DFT results

formula & case & method & formation energy E_f [eV] \\
\hline
ε-hafnium dihydride & neutral native H interstitial (H_i), H-rich case, periodic cell with 48 atoms & DFT (PBEsol) & 0.4 \\